Computed values

Within PBE, Li$_2$BiNbO$_6$ (No. 146) is found to have a mean atomic volume of 11.4 Å³ per atom.
InGaAs2 (P3m1) was studied in r²SCAN (remark: doubtful: so small a gap may close between the k-points), where its calculated E$_{gap}$ equals 0.09 eV. Experiment gives Ga0.5In0.5As (alloy, F-43m) a band gap of 0.81 eV.
Ni2Si (Pnma) (+1% uniaxial strain along [001], other dimensions held) was studied in PBEsol, where its near-Fermi-level density of states (DOS, window half-width ≈ 0.4 eV) equals 0.421 states/eV per atom, its strain energy per atom equals 1.049 meV per atom and its uniaxial tensile stress (negative in compression) equals 3.449 GPa.
Zn2CdGa2GeO8 (Cm) (-0.5% uniaxial strain along [010]) was studied in PBE, where its longest Ga–neighbour distance in the first coordination sphere equals 2.086 Å and its average Poisson strain equals 0.162 %.
Within PBE0, SnGe$_4$Si (No. 156) (-2.25% (11$\bar{2}$0) biaxial strain) is found to have a calculated E$_{gap}$ of 0.00 eV.
Within PBE, SrCaSn$_2$O$_6$ (No. 123) is found to have an average electron effective mass of 0.20 m_e.
KNaO (F-43m) (at 10 GPa) was studied in PET-OMAD-S (machine-learned potential), where its mean atomic volume equals 15.0 Å³ per atom.
CsPbBrCl$_2$ perovskite (No. 123) was studied in PET-OMat-S (machine-learned potential), where its bulk modulus B$_0$ equals 21 GPa.
Within PBEsol, anatase TiO$_2$ (applied [100]–[001] shear of +1.5%) is found to have a strain energy per atom of 0.347 meV per atom and a σ$_{shear}$ of 0.688 GPa.
Within PBEsol, Mg$_3$PAs (No. 67) is found to have a mean atomic volume of 22.4 Å³ per atom.
Within LDA, ZrTi$_6$PtSi$_8$ (No. 6) (pressure: 5 GPa) is found to have a near-Fermi-level density of states (DOS, window half-width ≈ 0.4 eV) of 0.513 states/eV per atom.
Within PBE, Sr3SnTi2O9 (P4/mmm) is found to have an E$_f$ of -2.80 eV/atom.